Relaxed structures from a DFT study of interstitial O near the interface of SiO2 on the polar faces of 4H-SiC

They can include metastable forms and reference structures, such as a clean host or a free molecule. Learned potentials proposed many of the starting structures, and made any amorphous part.

A periodic cell (C91H8O64Si120, charge -2), relaxed in r2SCAN:
283
Lattice="11.0972 0 0 -0.4268 11.089 0 -0.8096 0.6209 25.9901" pbc="T T T"
C 4.051 4.632 0.496
C 4.928 1.631 0.641
C 3.163 7.625 0.622
C 7.955 1.039 0.733
C 0.962 5.299 0.722
C 6.15 6.861 0.691
C 8.272 9.023 0.703
C 10.845 0.109 0.762
C 1.879 2.381 0.753
C 10.006 3.05 0.783
C 7.027 3.889 0.77
C 9.176 6.065 0.812
C 0.178 8.288 0.798
C 5.296 9.814 0.779
C 2.312 10.561 0.753
Si 3.621 2.896 1.228
Si 2.746 5.852 1.164
Si 6.59 2.173 1.344
Si 5.73 5.128 1.285
Si 7.846 7.319 1.349
Si 4.87 8.084 1.327
Si 1.891 8.819 1.339
Si 7.028 10.319 1.265
Si 1.454 0.66 1.376
Si 0.599 3.578 1.379
Si 8.731 4.316 1.387
Si -0.232 6.585 1.431
Si 9.978 9.498 1.376
Si 4.029 11.042 1.359
Si 9.628 1.363 1.492
C 2.747 5.844 3.118
C 6.592 2.152 3.229
C 3.617 2.899 3.155
C 5.725 5.113 3.185
C 7.872 7.32 3.229
C 4.875 8.073 3.209
C 1.903 8.807 3.225
C 7.032 10.313 3.185
C 4.032 11.037 3.236
C 1.466 0.67 3.254
C 9.6 1.388 3.324
C 0.616 3.61 3.255
C 8.732 4.357 3.256
C -0.224 6.574 3.282
C 9.998 9.522 3.255
Si 5.307 3.389 3.839
Si 2.339 4.127 3.819
Si 4.447 6.343 3.821
Si 1.495 7.074 3.85
Si 6.589 8.572 3.836
Si 6.17 0.43 3.861
Si 3.183 1.18 3.856
Si 0.209 1.897 3.919
Si 8.297 2.634 3.889
Si 10.444 4.846 3.889
Si 7.435 5.596 3.853
Si 9.58 7.806 3.888
Si 3.605 9.308 3.865
Si 0.618 10.028 3.881
Si 8.724 10.752 3.898
C 6.172 0.419 5.75
C 5.314 3.386 5.735
C 2.345 4.13 5.725
C 7.444 5.602 5.738
C 4.455 6.348 5.72
C 1.495 7.079 5.74
C 6.591 8.569 5.731
C 3.186 1.177 5.754
C 0.203 1.901 5.788
C 8.299 2.635 5.764
C 10.445 4.855 5.762
C 9.586 7.812 5.765
C 3.609 9.307 5.755
C 0.624 10.034 5.77
C 8.726 10.758 5.774
Si 1.484 0.673 6.41
Si 9.582 1.399 6.391
Si 6.587 2.142 6.38
Si 3.615 2.898 6.39
Si 0.642 3.634 6.384
Si 8.73 4.367 6.374
Si 5.732 5.117 6.362
Si 2.765 5.85 6.383
Si -0.214 6.584 6.376
Si 7.868 7.334 6.369
Si 4.887 8.071 6.377
Si 1.909 8.803 6.397
Si 10.013 9.537 6.406
Si 7.018 10.28 6.403
Si 4.039 11.03 6.397
C 8.735 4.368 8.239
C 5.733 5.123 8.235
C -0.206 6.594 8.243
C 7.871 7.345 8.238
C 1.484 0.679 8.288
C 9.583 1.397 8.254
C 6.584 2.135 8.252
C 3.619 2.895 8.279
C 0.649 3.639 8.251
C 2.765 5.853 8.27
C 4.894 8.072 8.264
C 1.913 8.806 8.28
C 10.02 9.546 8.282
C 7.021 10.283 8.287
C 4.039 11.027 8.285
Si 6.997 3.867 8.84
Si 9.17 6.124 8.835
Si 7.877 0.925 8.92
Si 4.886 1.657 8.948
Si 1.913 2.41 8.933
Si 10.043 3.116 8.855
Si 4.041 4.622 8.92
Si 1.06 5.359 8.917
Si 6.175 6.841 8.898
Si 3.196 7.575 8.928
Si 0.204 8.313 8.919
Si 8.313 9.057 8.926
Si 5.314 9.793 8.939
Si 2.335 10.534 8.934
Si -0.656 11.275 8.927
C 10.054 3.106 10.7
C 6.99 3.859 10.68
C 9.175 6.131 10.674
C 7.878 0.929 10.806
C 1.912 2.424 10.82
C 4.05 4.631 10.811
C 1.062 5.36 10.81
C 6.186 6.842 10.785
C 3.206 7.579 10.822
C 0.205 8.31 10.8
C 8.327 9.061 10.819
C 5.317 9.792 10.837
C 2.327 10.539 10.813
C -0.657 11.29 10.808
C 4.882 1.656 10.863
Si 8.739 4.365 11.109
Si 5.783 5.106 11.403
Si -0.245 6.574 11.416
Si 7.904 7.313 11.41
Si 1.908 8.811 11.441
Si 1.474 0.7 11.456
Si 9.582 1.436 11.463
Si 6.611 2.169 11.452
Si 3.607 2.923 11.49
Si 0.607 3.637 11.464
Si 2.774 5.858 11.472
Si 4.919 8.063 11.481
Si 10.054 9.569 11.461
Si 7.037 10.29 11.457
Si 4.017 11.004 11.517
C 8.742 4.353 12.826
C 1.48 0.732 13.302
C 5.832 5.091 13.275
C -0.275 6.548 13.305
C 7.932 7.288 13.296
C 1.899 8.798 13.292
C 10.095 9.598 13.35
C 7.046 10.283 13.327
C 9.562 1.462 13.374
C 6.62 2.181 13.358
C 3.597 2.968 13.402
C 0.565 3.649 13.364
C 2.792 5.871 13.371
C 4.954 8.04 13.405
C 4.003 10.985 13.442
Si 7.653 5.447 13.816
Si 8.365 2.875 13.877
Si 5.356 3.413 13.944
Si 10.21 4.791 13.852
Si 1.432 7.085 13.92
Si 9.631 7.842 13.88
Si 6.179 0.428 13.966
Si 3.148 1.239 13.969
Si 2.231 4.194 14.027
Si 4.565 6.289 13.968
Si 6.685 8.538 13.97
Si 0.759 10.122 14.002
Si 8.759 10.808 13.962
Si 0.173 1.916 14.091
Si 3.572 9.153 14.064
C 8.727 4.405 15.147
H 1.228 7.127 15.363
O 6.166 0.423 15.55
O 9.547 7.95 15.51
O 2.993 1.422 15.583
O 0.099 1.863 15.645
O 5.515 3.568 15.573
O 1.979 4.455 15.636
O 4.803 6.074 15.591
O 3.34 8.506 15.573
O 6.994 8.557 15.603
O 1.265 10.259 15.58
O 8.746 10.512 15.584
H 8.72 4.42 16.233
Si 8.484 9.015 16.156
Si 2.285 11.214 16.532
Si 5.153 4.799 16.555
O 3.763 10.654 16.879
H 10.363 1.601 16.983
Si 5.838 0.552 17.14
Si 2.363 5.011 17.11
Si 3.081 8.11 17.149
O 2.417 6.615 17.16
O 7.213 1.584 17.388
O 3.838 4.43 17.42
O 6.21 5.133 17.726
O 8.744 8.91 17.722
O 4.83 1.716 17.778
O 9.885 1.436 17.852
O 4.523 8.021 17.863
O 6.022 10.318 17.948
O 1.504 11.401 17.957
O 2.024 8.89 18.133
Si 8.46 1.999 18.281
O 1.46 4.439 18.331
O 8.59 3.658 18.473
O 8.926 6.386 18.65
Si 5.555 8.96 18.669
Si 8.386 7.896 18.924
Si 1.537 10.173 19.017
O 6.782 7.966 19.052
Si 4.522 2.206 19.255
Si 5.83 4.994 19.336
Si 8.643 4.963 19.411
O 2.951 2.513 19.468
O 5.362 3.497 19.71
Si 1.825 3.617 19.684
O 0.064 9.978 19.658
O 8.121 1.401 19.778
H 4.824 5.964 19.757
O 4.891 9.386 20.08
O 0.487 2.904 20.249
O 7.216 5.198 20.152
O 4.948 1.008 20.259
O 9.076 8.483 20.263
O 2.514 10.407 20.319
O 9.755 4.778 20.578
Si 4.078 10.617 20.705
Si 10.068 9.644 20.788
O 2.347 4.633 20.882
Si 8.639 1.116 21.246
Si -0.579 3.544 21.286
O 9.204 10.915 21.297
O 9.484 2.412 21.767
O 1.023 6.695 21.77
O -0.259 9.028 22.089
O 7.344 0.891 22.232
Si 1.58 5.222 22.172
O 4.536 10.598 22.271
O 0.32 4.219 22.499
Si 0.171 7.644 22.756
Si 5.62 11.495 23.073
O 9.942 6.803 23.21
O 2.479 5.466 23.514
O 5.204 1.55 23.827
O 8.804 4.465 24.108
O 1.123 7.918 24.055
O 4.125 3.7 24.23
O 9.769 2.041 24.337
O 5.05 5.996 24.297
O 3.921 8.188 24.267
O 6.664 8.25 24.276
O 2.377 10.12 24.335
O 8.705 10.373 24.34
O -0.008 11.241 24.334
O 2.61 1.594 24.371
O 6.156 10.667 24.352
Si 9.575 5.876 24.468
Si 3.653 5.17 24.591
Si 4.074 2.2 24.743
Si 5.305 7.516 24.811
Si 2.425 8.563 24.761
Si 7.311 9.67 24.841
Si 1.492 11.325 24.9
Si 9.625 11.627 24.886
Si 8.787 3.124 25.046
O 7.434 2.146 25.325
O -0.109 5.657 25.284
O 8.539 6.769 25.354
H 0.986 3.013 25.648
H 6.248 4.495 25.665
H -0.651 8.864 25.692
H 4.455 10.448 25.677

A periodic cell (C91H8O64Si120, charge -2), relaxed in r2SCAN:
283
Lattice="11.0972 0 0 -0.4268 11.089 0 -0.8096 0.6209 25.9901" pbc="T T T"
C 4.052 4.636 0.497
C 4.925 1.635 0.645
C 3.162 7.624 0.625
C 7.952 1.04 0.736
C 0.962 5.297 0.725
C 6.15 6.863 0.694
C 8.269 9.026 0.699
C 10.845 0.11 0.759
C 1.879 2.382 0.752
C 10.005 3.048 0.782
C 7.025 3.889 0.772
C 9.175 6.064 0.809
C 0.176 8.288 0.796
C 5.297 9.816 0.772
C 2.312 10.559 0.752
Si 3.619 2.899 1.229
Si 2.745 5.852 1.167
Si 6.588 2.175 1.347
Si 5.729 5.13 1.288
Si 7.846 7.321 1.347
Si 4.869 8.086 1.327
Si 1.889 8.818 1.339
Si 7.026 10.32 1.266
Si 1.453 0.66 1.374
Si 0.597 3.576 1.382
Si 8.73 4.315 1.387
Si -0.233 6.584 1.429
Si 9.976 9.499 1.373
Si 4.027 11.043 1.357
Si 9.627 1.362 1.493
C 2.744 5.844 3.119
C 6.588 2.153 3.231
C 3.613 2.9 3.155
C 5.722 5.113 3.186
C 7.87 7.32 3.227
C 4.872 8.074 3.208
C 1.899 8.807 3.225
C 7.027 10.313 3.184
C 4.029 11.037 3.234
C 1.463 0.67 3.252
C 9.596 1.388 3.325
C 0.612 3.609 3.256
C 8.729 4.357 3.256
C -0.228 6.573 3.28
C 9.994 9.522 3.252
Si 5.303 3.389 3.841
Si 2.334 4.127 3.82
Si 4.442 6.343 3.82
Si 1.491 7.074 3.849
Si 6.586 8.573 3.834
Si 6.165 0.43 3.86
Si 3.179 1.18 3.855
Si 0.205 1.896 3.92
Si 8.292 2.633 3.89
Si 10.439 4.845 3.89
Si 7.432 5.596 3.852
Si 9.576 7.806 3.886
Si 3.6 9.309 3.864
Si 0.613 10.029 3.879
Si 8.72 10.752 3.897
C 6.165 0.42 5.748
C 5.307 3.384 5.736
C 2.338 4.129 5.726
C 7.437 5.6 5.738
C 4.449 6.348 5.719
C 1.489 7.078 5.739
C 6.586 8.569 5.728
C 3.179 1.177 5.753
C 0.196 1.901 5.789
C 8.291 2.635 5.764
C 10.438 4.853 5.762
C 9.581 7.812 5.762
C 3.602 9.308 5.753
C 0.617 10.034 5.768
C 8.719 10.759 5.772
Si 1.476 0.674 6.41
Si 9.574 1.399 6.392
Si 6.579 2.142 6.381
Si 3.607 2.897 6.392
Si 0.636 3.633 6.386
Si 8.723 4.365 6.374
Si 5.724 5.115 6.362
Si 2.758 5.848 6.383
Si -0.22 6.583 6.373
Si 7.862 7.333 6.365
Si 4.88 8.072 6.374
Si 1.903 8.804 6.394
Si 10.005 9.537 6.403
Si 7.011 10.281 6.4
Si 4.031 11.031 6.395
C 8.726 4.366 8.24
C 5.723 5.118 8.234
C -0.215 6.591 8.238
C 7.862 7.343 8.231
C 1.475 0.68 8.289
C 9.573 1.399 8.255
C 6.574 2.134 8.254
C 3.609 2.893 8.283
C 0.641 3.638 8.254
C 2.757 5.85 8.27
C 4.885 8.072 8.259
C 1.903 8.807 8.275
C 10.008 9.546 8.277
C 7.011 10.286 8.282
C 4.029 11.029 8.282
Si 6.988 3.865 8.842
Si 9.16 6.123 8.831
Si 7.868 0.926 8.922
Si 1.904 2.41 8.94
Si 10.036 3.116 8.858
Si 4.029 4.617 8.926
Si 1.051 5.358 8.918
Si 6.166 6.837 8.889
Si 3.186 7.574 8.921
Si 0.191 8.311 8.909
Si 8.297 9.057 8.918
Si 5.304 9.795 8.931
Si 2.326 10.536 8.931
Si -0.666 11.276 8.925
Si 4.876 1.659 8.954
C 10.047 3.108 10.705
C 6.98 3.855 10.683
C 9.162 6.13 10.67
C 7.868 0.932 10.813
C 1.901 2.423 10.832
C 4.034 4.621 10.822
C 1.052 5.361 10.811
C 6.176 6.833 10.769
C 3.194 7.579 10.81
C 0.185 8.309 10.784
C 8.302 9.06 10.808
C 5.306 9.797 10.824
C 2.318 10.541 10.808
C -0.67 11.289 10.806
C 4.871 1.657 10.873
Si 8.728 4.364 11.109
Si 5.769 5.1 11.401
Si -0.257 6.575 11.411
Si 7.887 7.309 11.401
Si 1.888 8.811 11.421
Si 10.025 9.563 11.435
Si 1.464 0.696 11.459
Si 9.575 1.439 11.466
Si 6.599 2.17 11.463
Si 3.591 2.914 11.52
Si 0.6 3.642 11.475
Si 2.763 5.86 11.474
Si 4.914 8.062 11.453
Si 7.018 10.294 11.456
Si 4.01 11.004 11.515
C 8.731 4.354 12.826
C 1.462 0.715 13.307
C 5.813 5.087 13.269
C -0.286 6.552 13.297
C 7.912 7.284 13.288
C 4.959 8.046 13.346
C 1.865 8.808 13.26
C 10.044 9.587 13.31
C 7.024 10.294 13.335
C 9.559 1.468 13.385
C 6.607 2.183 13.382
C 0.56 3.658 13.382
C 2.786 5.88 13.369
C 4 10.979 13.44
C 3.573 2.943 13.459
Si 7.632 5.447 13.809
Si 8.357 2.883 13.881
Si 10.199 4.802 13.852
Si 1.426 7.099 13.927
Si 9.609 7.834 13.866
Si 0.672 10.09 13.949
Si 8.739 10.811 13.949
Si 6.158 0.432 13.985
Si 3.13 1.188 14.011
Si 5.338 3.42 13.968
Si 4.558 6.32 13.951
Si 6.67 8.539 13.959
Si 3.561 9.134 14.007
Si 0.176 1.92 14.092
Si 2.226 4.217 14.063
C 8.714 4.417 15.145
H 1.187 7.142 15.362
O 3.344 8.382 15.434
O 9.532 7.956 15.497
O 6.091 0.453 15.596
O 2.971 1.197 15.639
O 5.5 3.598 15.599
O 4.889 6.14 15.554
O 6.987 8.573 15.595
O 0.931 10.174 15.575
O 8.727 10.53 15.575
O 0.161 1.868 15.651
O 2.008 4.535 15.664
Si 8.481 9.024 16.146
H 8.705 4.444 16.231
Si 5.188 4.887 16.537
Si 1.963 11.054 16.536
O 3.244 10.151 16.921
H -0.545 1.671 16.973
Si 2.404 5.223 17.102
O 2.459 6.805 17.101
Si 3.046 8.428 17.138
Si 6.247 0.743 17.167
O 7.494 1.762 17.314
O 3.874 4.588 17.42
O 6.292 5.19 17.679
O 8.754 8.959 17.716
O 4.948 1.516 17.776
O 4.517 8.149 17.825
O 10.102 1.537 17.881
O 6.109 10.403 17.889
O 1.314 11.35 17.999
Si 8.71 2.126 18.323
O 1.502 4.622 18.325
O 1.885 8.773 18.376
O 8.77 3.761 18.512
Si 5.559 9.053 18.622
O 8.952 6.482 18.706
Si 8.374 7.983 18.943
O 6.767 8.043 19.028
Si 1.457 10.147 19.108
Si 4.539 2.208 19.177
O 2.978 2.605 19.273
Si 5.883 5.009 19.273
O 5.451 3.476 19.534
Si 8.711 5.062 19.464
Si 1.874 3.719 19.614
O 8.234 1.451 19.746
H 4.86 5.944 19.729
O -0.002 10.062 19.8
O 4.911 9.55 20.014
O 7.244 5.2 20.139
O 0.527 3.013 20.189
O 4.875 1.12 20.319
O 8.991 8.575 20.312
O 2.48 10.488 20.365
O 9.798 4.88 20.651
Si 4.047 10.699 20.711
O 2.426 4.657 20.87
Si 10.007 9.684 20.894
Si 8.658 1.191 21.265
Si -0.515 3.61 21.277
O 9.158 10.959 21.421
O 9.537 2.478 21.742
O 1.043 6.715 21.765
O 7.32 1.015 22.199
Si 1.644 5.253 22.153
O -0.324 9.016 22.167
O 4.553 10.637 22.262
O 0.405 4.229 22.496
Si 0.169 7.626 22.772
Si 5.632 11.542 23.059
O 9.951 6.759 23.204
O 2.527 5.515 23.498
O 5.213 1.568 23.846
O 8.804 4.451 24.106
O 1.12 7.899 24.071
O 4.105 3.704 24.229
O 9.752 2.027 24.323
O 5.077 5.992 24.31
O 3.92 8.175 24.271
O 6.662 8.259 24.279
O 2.373 10.108 24.332
O 8.725 10.355 24.349
O 6.195 10.691 24.31
O -0.002 11.247 24.331
O 2.616 1.585 24.37
Si 9.576 5.858 24.473
Si 3.669 5.182 24.594
Si 4.069 2.207 24.75
Si 5.311 7.516 24.817
Si 2.423 8.553 24.764
Si 7.316 9.677 24.835
Si 1.496 11.318 24.898
Si 9.63 11.622 24.884
Si 8.784 3.114 25.046
O 7.43 2.144 25.33
O -0.108 5.645 25.29
O 8.539 6.759 25.351
H 0.986 3.016 25.648
H 6.247 4.496 25.668
H -0.653 8.863 25.691
H 4.458 10.45 25.669

A periodic cell (C91H8O64Si120), relaxed in r2SCAN:
283
Lattice="11.0972 0 0 -0.4268 11.089 0 -0.8096 0.6209 25.9901" pbc="T T T"
C 4.06 4.628 0.501
C 4.926 1.631 0.644
C 3.172 7.621 0.627
C 7.961 1.036 0.725
C 0.971 5.298 0.721
C 6.159 6.856 0.693
C 8.282 9.012 0.706
C 10.85 0.102 0.758
C 1.884 2.376 0.753
C 10.014 3.046 0.777
C 7.033 3.883 0.769
C 9.18 6.057 0.82
C 0.185 8.281 0.8
C 5.303 9.809 0.779
C 2.316 10.554 0.755
Si 3.623 2.893 1.231
Si 2.754 5.848 1.164
Si 6.595 2.168 1.338
Si 5.739 5.123 1.286
Si 4.879 8.079 1.329
Si 1.896 8.812 1.34
Si 7.035 10.313 1.258
Si 1.458 0.655 1.374
Si 0.605 3.574 1.375
Si 8.737 4.308 1.387
Si -0.225 6.578 1.432
Si 7.853 7.311 1.354
Si 9.986 9.49 1.376
Si 4.033 11.037 1.356
Si 9.633 1.358 1.485
C 2.753 5.836 3.119
C 6.596 2.143 3.226
C 3.621 2.891 3.157
C 5.731 5.103 3.187
C 7.877 7.31 3.233
C 4.881 8.064 3.212
C 1.908 8.798 3.227
C 7.037 10.304 3.182
C 4.037 11.029 3.235
C 1.471 0.661 3.253
C 9.604 1.38 3.321
C 0.621 3.602 3.254
C 8.738 4.347 3.258
C -0.219 6.564 3.284
C 10.004 9.512 3.255
Si 3.187 1.171 3.85
Si 5.312 3.379 3.834
Si 2.343 4.119 3.814
Si 7.44 5.585 3.849
Si 4.451 6.333 3.816
Si 1.5 7.064 3.845
Si 6.595 8.564 3.83
Si 6.174 0.421 3.851
Si 0.213 1.888 3.912
Si 8.301 2.623 3.882
Si 10.448 4.835 3.885
Si 9.585 7.796 3.884
Si 3.61 9.299 3.858
Si 0.623 10.019 3.874
Si 8.729 10.743 3.889
C 6.176 0.408 5.745
C 5.318 3.373 5.735
C 2.348 4.118 5.727
C 7.447 5.586 5.739
C 4.459 6.334 5.721
C 1.499 7.065 5.742
C 6.595 8.556 5.729
C 3.189 1.165 5.752
C 0.207 1.889 5.786
C 8.302 2.622 5.762
C 10.449 4.841 5.763
C 9.591 7.798 5.765
C 3.613 9.295 5.753
C 0.629 10.021 5.768
C 8.73 10.746 5.77
Si 1.488 0.661 6.397
Si 9.585 1.387 6.378
Si 6.591 2.13 6.369
Si 3.618 2.885 6.379
Si 0.646 3.621 6.375
Si 8.734 4.352 6.366
Si 5.734 5.103 6.354
Si 2.768 5.836 6.377
Si -0.21 6.57 6.367
Si 7.87 7.317 6.356
Si 4.89 8.058 6.365
Si 1.914 8.79 6.384
Si 10.018 9.523 6.391
Si 7.021 10.269 6.387
Si 4.043 11.018 6.382
C 9.586 1.384 8.249
C 8.74 4.35 8.242
C 5.734 5.105 8.237
C -0.203 6.574 8.243
C 7.87 7.322 8.231
C 1.488 0.663 8.287
C 6.589 2.121 8.251
C 3.621 2.88 8.278
C 0.652 3.621 8.254
C 2.767 5.835 8.276
C 4.894 8.055 8.26
C 1.916 8.789 8.275
C 10.023 9.527 8.273
C 7.023 10.271 8.278
C 4.043 11.013 8.279
Si 10.047 3.099 8.846
Si 7.002 3.854 8.83
Si 9.173 6.106 8.824
Si 7.883 0.911 8.903
Si 4.889 1.645 8.93
Si 1.917 2.394 8.92
Si 4.042 4.602 8.914
Si 1.062 5.339 8.91
Si 6.173 6.824 8.886
Si 3.197 7.559 8.915
Si 0.209 8.293 8.9
Si 8.309 9.035 8.891
Si 5.316 9.775 8.914
Si 2.34 10.515 8.912
Si -0.656 11.258 8.902
C 10.06 3.087 10.707
C 6.996 3.848 10.679
C 9.176 6.111 10.673
C 7.888 0.914 10.809
C 1.915 2.401 10.826
C 4.048 4.604 10.822
C 1.063 5.335 10.822
C 6.177 6.823 10.785
C 3.203 7.56 10.823
C 0.209 8.287 10.792
C 8.315 9.029 10.78
C 5.319 9.773 10.819
C 2.337 10.517 10.803
C -0.66 11.264 10.793
C 4.888 1.644 10.858
Si 8.743 4.348 11.103
Si 1.478 0.667 11.406
Si 9.594 1.416 11.445
Si 6.616 2.163 11.428
Si 5.781 5.087 11.393
Si -0.245 6.553 11.403
Si 7.895 7.289 11.386
Si 1.91 8.793 11.427
Si 10.026 9.532 11.395
Si 7.042 10.261 11.41
Si 3.608 2.896 11.495
Si 0.612 3.613 11.456
Si 2.776 5.837 11.46
Si 4.911 8.051 11.469
Si 4.034 10.991 11.475
C 8.751 4.334 12.828
C 1.48 0.668 13.261
C 6.631 2.178 13.345
C 5.826 5.072 13.276
C -0.27 6.526 13.31
C 7.915 7.259 13.284
C 1.896 8.793 13.307
C 10.032 9.546 13.266
C 7.052 10.252 13.278
C 9.59 1.44 13.424
C 0.571 3.615 13.411
C 2.795 5.854 13.369
C 4.93 8.043 13.419
C 4.041 10.979 13.407
C 3.588 2.917 13.458
Si 7.646 5.428 13.805
Si 6.223 0.415 13.881
Si 8.364 2.869 13.873
Si 10.206 4.783 13.859
Si 4.567 6.284 13.947
Si 1.436 7.069 13.911
Si 9.608 7.806 13.857
Si 0.629 10.038 13.895
Si 8.742 10.762 13.923
Si 3.165 1.144 13.951
Si 0.228 1.863 13.995
Si 5.356 3.398 13.954
Si 2.247 4.194 14.046
Si 6.678 8.517 13.954
Si 3.576 9.214 14.049
C 8.725 4.391 15.154
H 1.279 7.15 15.359
O 6.356 0.39 15.476
O 9.544 7.937 15.489
O 0.672 10.209 15.543
O 2.925 1.038 15.569
O 5.514 3.586 15.592
O 4.801 6.118 15.582
O 6.997 8.554 15.587
O 8.747 10.507 15.558
O 0.406 1.65 15.662
O 1.961 4.512 15.657
O 3.359 8.959 15.676
Si 8.489 9 16.137
Si 1.522 0.547 16.23
H 8.703 4.428 16.241
Si 5.151 4.843 16.545
Si 6.363 0.705 17.027
H 10.342 1.79 17.112
Si 2.381 5.156 17.095
O 2.52 6.767 17.113
Si 3.085 8.293 17.149
O 4.822 1.266 17.249
O 7.411 1.877 17.365
O 3.824 4.499 17.407
O 6.201 5.183 17.726
O 8.75 8.954 17.707
O 1.664 0.431 17.834
O 6.243 10.404 17.786
O 4.509 8.331 17.902
O 9.979 1.606 17.99
O 2.021 9.103 18.065
O 1.425 4.673 18.314
Si 8.569 2.212 18.446
O 8.66 3.826 18.643
O 4.884 1.157 18.695
Si 5.61 9.209 18.68
O 8.876 6.521 18.764
Si 8.361 8.044 18.979
Si 1.475 10.342 18.957
O 6.753 8.15 19.118
Si 5.751 5.135 19.321
O 2.783 2.663 19.377
Si 8.585 5.147 19.579
Si 4.325 2.357 19.67
O 5.236 3.65 19.715
Si 1.707 3.822 19.671
H 4.739 6.131 19.656
O 0.053 10.083 19.674
O 8.113 1.469 19.812
O 4.988 9.899 19.983
O 0.328 3.164 20.192
O 7.098 5.323 20.193
O 2.506 10.62 20.202
O 9.04 8.659 20.295
O 9.626 4.981 20.799
Si 10.083 9.76 20.842
Si 4.003 10.859 20.819
O 2.325 4.727 20.891
O 4.553 1.411 20.958
Si 8.62 1.194 21.318
O 9.255 11.057 21.344
Si -0.656 3.704 21.372
O 9.415 2.538 21.781
O 1.006 6.755 21.788
O -0.249 9.089 22.105
O 7.303 0.905 22.23
Si 1.582 5.301 22.218
O 4.537 10.524 22.326
O 0.332 4.28 22.546
Si 0.155 7.698 22.79
Si 5.599 11.479 23.117
O 9.928 6.853 23.23
O 2.504 5.525 23.527
O 5.195 1.53 23.869
O 8.836 4.464 24.094
O 1.115 7.952 24.075
O 4.093 3.696 24.207
O 9.769 2.025 24.32
O 5.072 5.984 24.303
O 3.925 8.169 24.269
O 6.67 8.246 24.268
O 2.399 10.125 24.339
O 8.718 10.357 24.333
O -0.002 11.225 24.331
O 2.595 1.594 24.371
O 6.182 10.665 24.372
Si 9.577 5.889 24.474
Si 3.67 5.173 24.605
Si 4.054 2.204 24.753
Si 5.316 7.508 24.815
Si 2.439 8.569 24.773
Si 7.329 9.652 24.848
Si 1.495 11.318 24.905
Si 9.633 11.616 24.886
Si 8.8 3.122 25.04
O 7.444 2.146 25.317
O -0.103 5.674 25.279
O 8.524 6.756 25.361
H 0.995 3.007 25.648
H 6.257 4.493 25.665
H -0.644 8.857 25.695
H 4.456 10.44 25.678
